Computed values

compound	system	functional	remark	result
stepped Rh(211) with one Rh atom at a depth of 0.7 Å replaced by Hf	-	rev-vdW-DF2	this method missed its lab check on pure metals	substitution energy of Hf for Rh relative to bulk Hf and bulk Rh -2.86 eV; ΔE_seg (this site minus the equivalent site at 4.5 Å depth) -0.61 eV
single B-for-Ir substitution in the uppermost atomic plane of Ir(100)	B shifts off the site during geometry optimization	rev-vdW-DF2	this method missed its lab check on pure metals; the real surface reconstructs, unlike this one	B-on-Ir defect formation energy E_f (chemical potentials: gas-phase BH3 − 3/2 H2 for B, elemental solid for Ir) -1.26 eV; ΔE_seg (this site minus the equivalent site at 3.8 Å depth) -1.94 eV
B substituting for one Al atom in the top layer of Al/Co-terminated CoAl(110)	-	BEEF-vdW on rescaled rev-vdW-DF2 geometries	the same calculation in rev-vdW-DF2 missed its lab check on pure metals	B-on-Al defect formation energy E_f (chemical potentials: gas-phase BH3 − 3/2 H2 for B, elemental solid for Al) 0.84 eV; ΔE_seg (this site minus the equivalent site at 4.1 Å depth) -0.24 eV
single Ti-for-Pt substitution in the uppermost atomic plane of Pt(111)	-	RPBE on rescaled rev-vdW-DF2 geometries	the same calculation in rev-vdW-DF2 missed its lab check on pure metals	substitution energy of Ti for Pt relative to bulk Ti and bulk Pt -2.95 eV; ΔE_seg (this site minus the equivalent site at 4.6 Å depth) 0.95 eV